Relaxed structures from a DFT study of SiH2(NEt2)2 adsorbed on hydroxylated β-Ga2O3(010), with 5.8 terminal OH and 5.8 bridging OH per nm²

They can include metastable forms and reference structures, such as a clean host or a free molecule. Learned potentials proposed many of the starting structures, and made any amorphous part.

A slab (C8Ga72H70N2O132Si), relaxed in r2SCAN+rVV10 with the first 96 atoms held:
285
Lattice="14.7104 0 0 -4.4115 14.0154 0 0 0 36" pbc="T T F"
H 5.008 3.412 5
H 8.441 8.084 5
H -2.836 12.756 5
H 7.893 0.431 5.139
H 9.498 3.09 5.079
H 11.326 5.103 5.139
H -1.779 7.761 5.079
H 0.048 9.774 5.139
H 1.654 12.433 5.079
H 12.635 1.206 5.336
H 1.358 5.877 5.336
H 4.791 10.549 5.336
O 10.323 3.502 5.364
O -0.954 8.173 5.364
O 2.478 12.845 5.364
O 8.291 1.228 5.535
O 11.724 5.899 5.535
O 0.447 10.571 5.535
O 13.489 1.048 5.75
O 2.212 5.719 5.75
O 5.645 10.391 5.75
O 5.102 3.71 5.909
O 8.535 8.382 5.909
O -2.743 13.053 5.909
H 9.914 0.889 6.333
H -1.364 5.561 6.333
H 2.069 10.233 6.333
H 1.033 0.65 6.401
H 2.525 4.18 6.381
H 4.466 5.321 6.401
H 5.958 8.852 6.381
H 7.899 9.993 6.401
H 9.391 13.524 6.381
H 6.854 3.917 6.567
H 10.287 8.589 6.567
H -0.99 13.261 6.567
Ga 7.335 1.66 7.008
Ga 10.814 2.934 6.998
Ga 10.768 6.331 7.008
Ga -0.463 7.606 6.998
Ga -0.509 11.003 7.008
Ga 2.97 12.278 6.998
O 10.57 1.066 7.053
O 0.916 1.293 7.136
O 2.615 3.455 7.065
O -0.707 5.738 7.053
O 4.349 5.965 7.136
O 6.048 8.127 7.065
O 2.726 10.41 7.053
O 7.782 10.637 7.136
O 9.481 12.798 7.065
O 5.57 1.182 7.155
Ga 13.85 2.091 7.242
O 7.525 3.516 7.152
O 12.559 3.455 7.205
O 9.003 5.854 7.155
Ga 2.572 6.763 7.242
O 1.282 8.126 7.205
O 10.958 8.188 7.152
O -2.274 10.526 7.155
Ga 6.005 11.435 7.242
O 4.715 12.798 7.205
O -0.319 12.86 7.152
Ga 4.351 2.613 7.259
Ga 7.784 7.285 7.259
Ga -3.493 11.957 7.259
Ga 8.394 4.597 8.533
Ga -2.884 9.269 8.533
Ga 0.549 13.941 8.533
Ga 9.758 0.061 8.556
Ga 1.77 0.637 8.643
O 8.154 1.129 8.585
O 3.483 1.302 8.596
O -0.02 3.383 8.602
O 9.978 3.512 8.553
Ga 1.696 4.046 8.585
Ga 13.19 4.732 8.556
Ga 5.202 5.309 8.643
O 11.587 5.801 8.585
O 6.916 5.973 8.596
O 3.413 8.055 8.602
O -1.3 8.184 8.553
Ga 5.129 8.718 8.585
Ga 1.913 9.404 8.556
Ga 8.636 9.98 8.643
O 0.309 10.472 8.585
O 10.349 10.645 8.596
O 6.846 12.727 8.602
O 2.133 12.855 8.553
Ga 8.562 13.39 8.585
O 13.198 1.173 8.746
O 1.921 5.845 8.746
O 5.354 10.517 8.746
O 4.974 3.508 8.767
O 8.407 8.18 8.767
O -2.871 12.852 8.767
O 10.55 1.048 10.038
O 7.614 3.645 10.047
O -0.728 5.718 10.039
O 2.704 10.39 10.036
O -0.234 12.987 10.046
O 5.619 1.152 10.13
Ga 7.351 1.836 10.067
Ga 10.793 2.863 10.072
O 12.535 3.528 10.138
O 9.055 5.822 10.13
Ga 10.787 6.509 10.069
Ga -0.485 7.534 10.071
O 1.259 8.2 10.135
O 11.05 8.317 10.054
O -2.222 10.491 10.136
Ga -0.492 11.177 10.072
Ga 2.95 12.204 10.068
O 4.691 12.872 10.136
O 0.94 1.197 10.187
Ga 14.001 2.178 10.21
Ga 4.151 2.495 10.218
O 2.505 3.477 10.155
O 4.374 5.871 10.187
Ga 2.724 6.85 10.209
Ga 7.587 7.166 10.22
O 5.942 8.151 10.156
O 7.806 10.541 10.186
Ga 6.156 11.522 10.211
Ga -3.69 11.834 10.219
O 9.372 12.819 10.155
Ga 9.809 0.146 11.562
O 8.16 1.14 11.568
O -0.002 3.464 11.645
O 10 3.548 11.59
Ga 8.358 4.55 11.56
Ga -1.471 4.816 11.563
O 11.593 5.816 11.573
O 3.436 8.137 11.645
O -1.269 8.216 11.593
Ga 11.793 9.213 11.579
Ga 1.962 9.486 11.561
O 0.317 10.485 11.576
O 6.862 12.811 11.645
O 2.154 12.897 11.58
Ga 0.507 13.889 11.559
Ga 1.711 0.53 11.731
O 3.446 1.216 11.658
O 13.272 1.274 11.743
O 4.879 3.397 11.741
Ga 1.741 4.133 11.709
Ga 5.148 5.207 11.731
O 1.994 5.949 11.741
O 6.884 5.891 11.659
O 8.323 8.064 11.744
Ga 5.18 8.804 11.713
Ga 8.583 9.877 11.726
O 5.421 10.622 11.742
O 10.318 10.56 11.659
O -2.964 12.734 11.744
Ga 8.608 13.473 11.708
O 10.593 1.168 13.018
O 7.555 3.517 13.001
O -0.68 5.824 13.022
O 11.009 8.202 13.031
O 2.757 10.517 13.001
O -0.29 12.855 13.004
Ga 7.325 1.714 13.085
Ga 10.809 2.972 13.136
Ga 10.766 6.402 13.093
Ga -0.45 7.627 13.131
Ga -0.507 11.05 13.104
Ga 2.965 12.322 13.123
O 5.611 1.045 13.163
Ga -0.674 2.28 13.227
O 12.527 3.632 13.158
O 9.052 5.714 13.171
Ga 2.759 6.961 13.223
O 1.26 8.316 13.153
O -2.219 10.383 13.19
O 7.783 10.558 13.236
Ga 6.181 11.629 13.228
O 4.684 12.983 13.16
O 0.932 1.21 13.253
Ga 4.123 2.415 13.255
O 2.534 3.497 13.26
O 4.367 5.892 13.251
Ga 7.568 7.086 13.264
O 5.979 8.171 13.263
Ga 10.988 11.749 13.257
O 9.4 12.84 13.259
Ga 9.933 0.268 14.526
Ga 8.186 4.397 14.514
Ga -1.36 4.92 14.525
Ga 2.118 9.628 14.524
Ga 0.342 13.744 14.512
O 8.167 1.07 14.608
O 3.528 1.153 14.637
O 5.003 3.491 14.642
O -0.061 3.559 14.581
O 11.592 5.729 14.609
O 6.96 5.821 14.635
O 3.38 8.243 14.582
Ga 11.648 9.087 14.573
O 0.351 10.409 14.632
O 10.368 10.492 14.615
O -2.847 12.828 14.648
O 6.806 12.914 14.582
O 13.21 1.279 14.74
O 9.917 3.554 14.678
O 1.927 5.952 14.719
O -1.33 8.194 14.677
O 8.439 8.155 14.667
O 2.075 12.922 14.655
Ga 1.765 0.667 14.818
Ga 1.682 4.083 14.799
Ga 5.195 5.346 14.818
Ga 5.129 8.745 14.807
Ga 8.615 10.011 14.796
O 5.369 10.619 14.754
Ga 8.554 13.426 14.8
H 5.67 3.079 15.222
H 9.162 7.773 15.209
H -2.19 12.397 15.224
H 8.044 1.726 15.335
H 11.466 6.401 15.328
H -1.259 7.458 15.348
H 2.188 12.184 15.332
H 10.009 2.823 15.358
H 2.567 6.142 15.445
H 6.062 10.779 15.449
H 0.219 11.051 15.368
H 13.862 1.465 15.457
O 7.44 3.301 15.869
O 10.88 7.934 15.858
O -0.372 12.652 15.881
O 10.295 1.308 16.023
O -1.004 5.919 16.049
O 2.594 10.737 15.952
H 3.548 10.739 16.096
H 0.884 8.184 16.244
H -2.188 10.264 16.242
O 7.618 10.48 16.238
O 0.809 1.098 16.29
O 4.225 5.771 16.284
H 11.165 1.17 16.407
O 2.167 3.543 16.446
H -0.132 5.759 16.422
O 5.623 8.163 16.436
O 9.052 12.862 16.438
H 7.997 11.293 16.618
H 1.195 1.905 16.678
H 2.997 3.956 16.718
H 4.619 6.57 16.678
H 6.462 8.553 16.709
H 9.861 13.304 16.727
H 7.6 3.561 16.78
H 11.089 8.212 16.768
H -0.348 13.001 16.776
H 10.171 10.512 17.195
C 1.132 8.031 17.298
H 1.426 6.986 17.423
H 1.997 8.646 17.547
Si -1.948 10.336 17.74
H -0.941 7.796 17.789
H 9.401 9.164 17.998
C 10.127 9.971 18.147
H 1.463 10.704 18.075
H -2.013 11.788 18.063
C -0.076 8.35 18.166
N -0.424 9.769 18.222
N 11.464 9.408 18.394
H 11.688 6.652 18.527
C 0.604 10.668 18.754
H 0.179 11.675 18.769
H 8.671 11.354 18.919
H 10.049 7.13 18.991
H 0.104 7.973 19.182
C 9.626 10.925 19.224
C 11.094 7.132 19.309
H 10.33 11.745 19.375
C 11.589 8.549 19.572
H -2.071 8.523 19.869
H 11.166 6.525 20.213
H 1.582 9.348 20.186
C 1.059 10.305 20.161
H 9.473 10.422 20.18
H 11.044 8.983 20.417
H 1.751 11.063 20.532
H 0.209 10.249 20.846

A slab (C8Ga72H70N2O132Si), relaxed in r2SCAN+rVV10 with the first 96 atoms held:
285
Lattice="14.7104 0 0 -4.4115 14.0154 0 0 0 36" pbc="T T F"
H 5.008 3.412 5
H 8.441 8.084 5
H -2.836 12.756 5
H 7.893 0.431 5.139
H 9.498 3.09 5.079
H 11.326 5.103 5.139
H -1.779 7.761 5.079
H 0.048 9.774 5.139
H 1.654 12.433 5.079
H 12.635 1.206 5.336
H 1.358 5.877 5.336
H 4.791 10.549 5.336
O 10.323 3.502 5.364
O -0.954 8.173 5.364
O 2.478 12.845 5.364
O 8.291 1.228 5.535
O 11.724 5.899 5.535
O 0.447 10.571 5.535
O 13.489 1.048 5.75
O 2.212 5.719 5.75
O 5.645 10.391 5.75
O 5.102 3.71 5.909
O 8.535 8.382 5.909
O -2.743 13.053 5.909
H 9.914 0.889 6.333
H -1.364 5.561 6.333
H 2.069 10.233 6.333
H 1.033 0.65 6.401
H 2.525 4.18 6.381
H 4.466 5.321 6.401
H 5.958 8.852 6.381
H 7.899 9.993 6.401
H 9.391 13.524 6.381
H 6.854 3.917 6.567
H 10.287 8.589 6.567
H -0.99 13.261 6.567
Ga 7.335 1.66 7.008
Ga 10.814 2.934 6.998
Ga 10.768 6.331 7.008
Ga -0.463 7.606 6.998
Ga -0.509 11.003 7.008
Ga 2.97 12.278 6.998
O 10.57 1.066 7.053
O 0.916 1.293 7.136
O 2.615 3.455 7.065
O -0.707 5.738 7.053
O 4.349 5.965 7.136
O 6.048 8.127 7.065
O 2.726 10.41 7.053
O 7.782 10.637 7.136
O 9.481 12.798 7.065
O 5.57 1.182 7.155
Ga 13.85 2.091 7.242
O 7.525 3.516 7.152
O 12.559 3.455 7.205
O 9.003 5.854 7.155
Ga 2.572 6.763 7.242
O 1.282 8.126 7.205
O 10.958 8.188 7.152
O -2.274 10.526 7.155
Ga 6.005 11.435 7.242
O 4.715 12.798 7.205
O -0.319 12.86 7.152
Ga 4.351 2.613 7.259
Ga 7.784 7.285 7.259
Ga -3.493 11.957 7.259
Ga 8.394 4.597 8.533
Ga -2.884 9.269 8.533
Ga 0.549 13.941 8.533
Ga 9.758 0.061 8.556
Ga 1.77 0.637 8.643
O 8.154 1.129 8.585
O 3.483 1.302 8.596
O -0.02 3.383 8.602
O 9.978 3.512 8.553
Ga 1.696 4.046 8.585
Ga 13.19 4.732 8.556
Ga 5.202 5.309 8.643
O 11.587 5.801 8.585
O 6.916 5.973 8.596
O 3.413 8.055 8.602
O -1.3 8.184 8.553
Ga 5.129 8.718 8.585
Ga 1.913 9.404 8.556
Ga 8.636 9.98 8.643
O 0.309 10.472 8.585
O 10.349 10.645 8.596
O 6.846 12.727 8.602
O 2.133 12.855 8.553
Ga 8.562 13.39 8.585
O 13.198 1.173 8.746
O 1.921 5.845 8.746
O 5.354 10.517 8.746
O 4.974 3.508 8.767
O 8.407 8.18 8.767
O -2.871 12.852 8.767
O 10.552 1.045 10.038
O 7.613 3.646 10.044
O -0.729 5.719 10.04
O 11.047 8.316 10.048
O 2.704 10.391 10.039
O -0.232 12.989 10.048
O 5.62 1.151 10.132
Ga 7.351 1.838 10.066
Ga 10.796 2.86 10.069
O 12.538 3.527 10.137
O 9.054 5.822 10.13
Ga 10.786 6.507 10.068
Ga -0.486 7.534 10.073
O 1.257 8.199 10.137
O -2.225 10.494 10.132
Ga -0.494 11.181 10.066
Ga 2.949 12.206 10.071
O 4.692 12.871 10.136
O 0.941 1.197 10.188
Ga 14.002 2.178 10.212
Ga 4.151 2.494 10.221
O 2.506 3.477 10.156
O 4.371 5.869 10.188
Ga 2.722 6.849 10.212
Ga 7.583 7.165 10.217
O 5.938 8.15 10.155
O 7.807 10.541 10.188
Ga 6.157 11.522 10.21
Ga -3.693 11.838 10.22
O 9.372 12.821 10.156
Ga 9.808 0.143 11.562
O 8.161 1.138 11.564
O 0.002 3.466 11.649
O 10.003 3.543 11.585
Ga 8.357 4.546 11.559
Ga -1.468 4.815 11.566
O 11.593 5.81 11.57
O 3.429 8.138 11.647
O -1.277 8.217 11.593
Ga 11.788 9.216 11.563
Ga 1.961 9.488 11.563
O 0.313 10.483 11.568
O 6.866 12.808 11.646
O 2.155 12.89 11.589
Ga 0.51 13.891 11.563
Ga 1.714 0.532 11.734
O 3.448 1.217 11.661
O 13.275 1.276 11.745
O 4.878 3.394 11.746
Ga 1.748 4.13 11.714
Ga 5.146 5.205 11.733
O 1.992 5.948 11.746
O 6.879 5.891 11.651
O 8.314 8.065 11.741
Ga 5.173 8.806 11.708
Ga 8.578 9.876 11.732
O 5.427 10.622 11.743
O 10.314 10.559 11.661
O -2.963 12.736 11.744
Ga 8.611 13.475 11.713
O 10.598 1.157 13.018
O 7.545 3.518 12.986
O -0.688 5.837 13.026
O 10.986 8.181 13.005
O 2.745 10.509 13.019
O -0.288 12.859 13.007
Ga 7.325 1.714 13.08
Ga 10.821 2.959 13.124
Ga 10.754 6.377 13.087
Ga -0.466 7.639 13.138
Ga -0.521 11.056 13.086
Ga 2.97 12.312 13.131
O 5.614 1.036 13.17
Ga -0.671 2.283 13.232
O 12.532 3.638 13.157
O 9.044 5.704 13.166
Ga 2.757 6.955 13.231
O 1.248 8.311 13.16
O -2.231 10.376 13.171
Ga 6.194 11.629 13.228
O 4.684 12.984 13.157
O 0.937 1.214 13.257
Ga 4.131 2.415 13.268
O 2.539 3.499 13.269
O 4.361 5.885 13.253
Ga 7.553 7.083 13.25
O 5.965 8.174 13.259
O 7.8 10.556 13.255
Ga 10.99 11.755 13.26
O 9.402 12.84 13.265
Ga 9.921 0.26 14.525
Ga 8.172 4.382 14.514
Ga -1.352 4.932 14.531
Ga 11.614 9.06 14.519
Ga 2.082 9.607 14.526
Ga 0.346 13.739 14.523
O 8.163 1.081 14.603
O 3.534 1.151 14.643
O -0.061 3.569 14.586
O 11.59 5.734 14.615
O 6.952 5.825 14.611
O 3.37 8.242 14.582
O 8.435 8.158 14.641
O 0.316 10.409 14.611
O 10.396 10.491 14.639
O -2.834 12.831 14.642
O 6.806 12.911 14.581
O 13.21 1.283 14.736
O 5.012 3.486 14.66
O 9.925 3.545 14.654
O 1.931 5.956 14.742
O -1.358 8.222 14.682
O 5.359 10.633 14.731
O 2.087 12.899 14.676
Ga 1.769 0.672 14.825
Ga 1.685 4.087 14.807
Ga 5.194 5.343 14.82
Ga 5.116 8.762 14.798
Ga 8.631 10.013 14.823
Ga 8.55 13.429 14.806
H 5.685 3.087 15.246
H -2.195 12.41 15.245
H 8.032 1.765 15.312
H 10.01 2.834 15.344
H 11.475 6.396 15.338
H 9.061 7.729 15.251
H 0.193 11.075 15.33
H 2.177 12.163 15.349
H -1.271 7.493 15.362
H 13.858 1.465 15.458
H 2.58 6.141 15.462
H 6.005 10.816 15.454
O 7.46 3.316 15.869
O 10.883 7.973 15.888
O -0.393 12.646 15.879
O 10.274 1.264 16.045
O -1.001 5.963 16.038
O 2.449 10.646 16.024
O 0.8 1.1 16.287
O 4.245 5.794 16.289
O 7.668 10.44 16.289
O 2.161 3.523 16.445
H -0.138 5.813 16.436
O 5.606 8.227 16.443
H 3.31 10.487 16.421
O 9.042 12.864 16.441
H 11.11 1.062 16.477
H 1.188 1.903 16.679
H 3.006 3.897 16.725
H 4.636 6.602 16.67
H 6.428 8.656 16.716
H 8.058 11.24 16.685
H 9.86 13.289 16.729
H 7.811 3.529 16.771
H 11.082 8.227 16.793
H -0.127 12.848 16.78
H 6.323 1.006 16.941
H 7.539 6.137 16.949
H 10.061 4.947 17.023
H 7.923 0.522 17.454
H 10.496 3.334 17.533
H 4.414 2.011 17.595
H 2.008 12.593 17.597
C 6.904 0.681 17.82
H 8.983 6.781 17.751
H 5.138 3.6 17.87
C 10.087 4.28 17.893
C 7.979 6.383 17.918
N 8.711 4.013 18.338
C 1.932 13.382 18.349
C 4.696 2.732 18.368
H 7.377 7.182 18.354
H 12.006 5.029 18.522
H 0.882 13.478 18.642
N 6.944 1.732 18.828
H 3.774 3.05 18.859
C 11.013 4.87 18.948
C 7.99 5.191 18.858
H 9.535 1.642 18.967
H 6.955 4.882 19.045
Si 8.391 2.541 19.239
H 2.485 13.057 19.232
H 10.652 5.834 19.314
C 5.657 2.135 19.388
H 11.109 4.201 19.807
H 8.397 5.497 19.832
H 5.178 1.282 19.885
H 5.854 2.867 20.177
H 8.26 2.913 20.675

A slab (C8Ga72H70N2O132Si), relaxed in r2SCAN+rVV10 with the first 96 atoms held:
285
Lattice="14.7104 0 0 -4.4115 14.0154 0 0 0 36" pbc="T T F"
H 5.008 3.412 5
H 8.441 8.084 5
H -2.836 12.756 5
H 7.893 0.431 5.139
H 9.498 3.09 5.079
H 11.326 5.103 5.139
H -1.779 7.761 5.079
H 0.048 9.774 5.139
H 1.654 12.433 5.079
H 12.635 1.206 5.336
H 1.358 5.877 5.336
H 4.791 10.549 5.336
O 10.323 3.502 5.364
O -0.954 8.173 5.364
O 2.478 12.845 5.364
O 8.291 1.228 5.535
O 11.724 5.899 5.535
O 0.447 10.571 5.535
O 13.489 1.048 5.75
O 2.212 5.719 5.75
O 5.645 10.391 5.75
O 5.102 3.71 5.909
O 8.535 8.382 5.909
O -2.743 13.053 5.909
H 9.914 0.889 6.333
H -1.364 5.561 6.333
H 2.069 10.233 6.333
H 1.033 0.65 6.401
H 2.525 4.18 6.381
H 4.466 5.321 6.401
H 5.958 8.852 6.381
H 7.899 9.993 6.401
H 9.391 13.524 6.381
H 6.854 3.917 6.567
H 10.287 8.589 6.567
H -0.99 13.261 6.567
Ga 7.335 1.66 7.008
Ga 10.814 2.934 6.998
Ga 10.768 6.331 7.008
Ga -0.463 7.606 6.998
Ga -0.509 11.003 7.008
Ga 2.97 12.278 6.998
O 10.57 1.066 7.053
O 0.916 1.293 7.136
O 2.615 3.455 7.065
O -0.707 5.738 7.053
O 4.349 5.965 7.136
O 6.048 8.127 7.065
O 2.726 10.41 7.053
O 7.782 10.637 7.136
O 9.481 12.798 7.065
O 5.57 1.182 7.155
Ga 13.85 2.091 7.242
O 7.525 3.516 7.152
O 12.559 3.455 7.205
O 9.003 5.854 7.155
Ga 2.572 6.763 7.242
O 1.282 8.126 7.205
O 10.958 8.188 7.152
O -2.274 10.526 7.155
Ga 6.005 11.435 7.242
O 4.715 12.798 7.205
O -0.319 12.86 7.152
Ga 4.351 2.613 7.259
Ga 7.784 7.285 7.259
Ga -3.493 11.957 7.259
Ga 8.394 4.597 8.533
Ga -2.884 9.269 8.533
Ga 0.549 13.941 8.533
Ga 9.758 0.061 8.556
Ga 1.77 0.637 8.643
O 8.154 1.129 8.585
O 3.483 1.302 8.596
O -0.02 3.383 8.602
O 9.978 3.512 8.553
Ga 1.696 4.046 8.585
Ga 13.19 4.732 8.556
Ga 5.202 5.309 8.643
O 11.587 5.801 8.585
O 6.916 5.973 8.596
O 3.413 8.055 8.602
O -1.3 8.184 8.553
Ga 5.129 8.718 8.585
Ga 1.913 9.404 8.556
Ga 8.636 9.98 8.643
O 0.309 10.472 8.585
O 10.349 10.645 8.596
O 6.846 12.727 8.602
O 2.133 12.855 8.553
Ga 8.562 13.39 8.585
O 13.198 1.173 8.746
O 1.921 5.845 8.746
O 5.354 10.517 8.746
O 4.974 3.508 8.767
O 8.407 8.18 8.767
O -2.871 12.852 8.767
O 10.549 1.049 10.039
O 7.614 3.646 10.048
O -0.726 5.718 10.038
O 11.046 8.318 10.045
O 2.703 10.39 10.041
O -0.231 12.987 10.046
O 5.621 1.15 10.131
Ga 7.352 1.837 10.067
Ga 10.793 2.864 10.072
O 12.537 3.527 10.136
O 9.053 5.823 10.132
Ga 10.784 6.51 10.065
Ga -0.485 7.534 10.073
O 1.258 8.199 10.139
O -2.224 10.493 10.132
Ga -0.493 11.179 10.067
Ga 2.949 12.205 10.072
O 4.691 12.873 10.137
O 0.941 1.198 10.186
Ga 14.001 2.177 10.21
Ga 4.152 2.494 10.219
O 2.507 3.477 10.156
O 4.373 5.87 10.188
Ga 2.723 6.85 10.212
Ga 7.583 7.166 10.22
O 5.936 8.149 10.157
O 7.804 10.542 10.185
Ga 6.155 11.522 10.211
Ga -3.694 11.836 10.218
O 9.371 12.82 10.156
Ga 9.808 0.147 11.563
O 8.16 1.14 11.568
O 0.001 3.464 11.644
O 10.001 3.548 11.591
Ga 8.355 4.549 11.563
Ga -1.467 4.815 11.562
O 11.596 5.808 11.561
O -1.275 8.217 11.594
Ga 11.789 9.217 11.563
Ga 1.961 9.487 11.566
O 0.314 10.482 11.57
O 6.863 12.812 11.647
O 2.158 12.889 11.592
Ga 0.513 13.887 11.559
Ga 1.715 0.53 11.728
O 3.45 1.215 11.659
O 13.274 1.273 11.742
O 4.883 3.394 11.742
Ga 1.745 4.131 11.712
Ga 5.146 5.207 11.733
O 1.997 5.947 11.746
O 6.881 5.89 11.661
O 3.429 8.138 11.652
O 8.31 8.067 11.741
Ga 5.175 8.805 11.713
Ga 8.578 9.877 11.728
O 5.42 10.623 11.743
O 10.312 10.562 11.656
O -2.963 12.735 11.741
Ga 8.61 13.473 11.712
O 10.592 1.167 13.019
O 7.556 3.516 13.006
O -0.676 5.833 13.019
O 10.986 8.187 12.991
O 2.743 10.506 13.024
O -0.289 12.855 13.001
Ga 7.33 1.713 13.087
Ga 10.817 2.97 13.134
Ga 10.764 6.382 13.08
Ga -0.471 7.637 13.143
Ga -0.525 11.051 13.087
Ga 2.97 12.308 13.137
O 5.617 1.036 13.169
O 0.934 1.214 13.248
Ga -0.673 2.281 13.225
O 12.535 3.631 13.152
O 9.049 5.712 13.171
Ga 2.756 6.955 13.233
O 1.245 8.308 13.167
O -2.236 10.379 13.173
O 7.789 10.569 13.242
Ga 6.185 11.633 13.227
O 4.684 12.984 13.16
Ga 4.127 2.413 13.258
O 2.539 3.497 13.263
O 4.366 5.888 13.255
Ga 7.562 7.092 13.265
O 5.967 8.173 13.266
Ga 10.989 11.751 13.257
O 9.403 12.842 13.266
Ga 9.933 0.269 14.531
Ga 8.189 4.399 14.52
Ga -1.342 4.927 14.525
Ga 11.595 9.054 14.531
Ga 2.079 9.603 14.533
Ga 0.347 13.739 14.51
O 3.532 1.149 14.636
O 8.164 1.064 14.612
O 5.008 3.489 14.644
O -0.053 3.561 14.58
O 11.611 5.722 14.588
O 6.964 5.823 14.639
O 3.37 8.239 14.589
O 0.311 10.405 14.614
O 10.377 10.488 14.626
O -2.838 12.828 14.643
O 6.807 12.916 14.586
O 13.211 1.282 14.737
O 9.923 3.554 14.673
O 1.933 5.951 14.742
O -1.375 8.221 14.681
O 8.426 8.164 14.652
O 5.362 10.628 14.737
O 2.078 12.896 14.677
Ga 1.767 0.67 14.811
Ga 1.69 4.08 14.806
Ga 5.2 5.345 14.821
Ga 5.114 8.758 14.806
Ga 8.61 10.018 14.807
Ga 8.555 13.428 14.808
H 9.211 7.793 15.124
H 5.663 3.074 15.233
H -2.148 12.419 15.199
H 8.043 1.727 15.333
H 11.47 6.403 15.298
H 0.201 11.068 15.337
H 10.017 2.827 15.357
H -1.285 7.506 15.372
H 2.165 12.168 15.361
H 13.862 1.47 15.455
H 2.583 6.135 15.461
H 6.006 10.819 15.46
O 10.82 7.887 15.776
O 7.447 3.299 15.872
O -0.392 12.639 15.86
O 10.295 1.313 16.026
O -0.99 5.943 16.038
O 2.435 10.643 16.029
O 0.81 1.102 16.282
O 4.238 5.773 16.288
O 7.67 10.477 16.281
H 11.159 1.162 16.421
O 2.183 3.516 16.441
H -0.121 5.8 16.425
O 5.608 8.198 16.444
H 3.291 10.488 16.439
O 9.06 12.873 16.444
H 1.202 1.903 16.674
H 3.004 3.936 16.727
H 9.998 5.634 16.653
H 4.626 6.576 16.678
H 10.636 8.055 16.734
H 6.455 8.584 16.701
H 8.068 11.28 16.664
H 9.861 13.327 16.737
H 7.662 3.528 16.779
H -2.05 10.641 16.831
H -0.321 12.934 16.771
H -0.325 9.281 17.103
H 10.944 10.716 17.186
H 8.191 7.156 17.42
H -2.721 12.955 17.495
C -2.776 10.783 17.648
C 9.982 5.325 17.699
H 10.581 4.417 17.785
H -0.891 7.743 17.763
H 8.954 5.079 17.974
C -0.429 8.698 18.021
H 8.187 8.779 18.068
C 8.48 7.751 18.294
C -2.61 12.174 18.251
H 11.625 6.505 18.403
N 9.947 7.74 18.418
H 0.579 8.509 18.4
C 10.553 6.406 18.607
N -2.626 9.714 18.63
H -1.631 12.294 18.721
H -3.369 12.339 19.018
C -1.262 9.431 19.065
H 6.651 7.29 19.341
Si 10.691 9.029 19.337
H -0.758 10.364 19.347
H 9.627 10.061 19.43
C 7.727 7.262 19.524
H 10.46 6.075 19.651
H 7.995 6.236 19.786
H -1.317 8.829 19.975
H 7.942 7.894 20.389
H 11.117 8.502 20.662
